First-principles data

According to B3LYP-D4/C-PCM with no outer waters, the [Pd(OH)3(H2O)]⁻ anion in water (square planar, singlet) has a shortest bond length from Pd to hydroxide of 1.993 Å, a longest bond length from Pd to hydroxide of 2.026 Å and a bond length from Pd to water of 2.133 Å.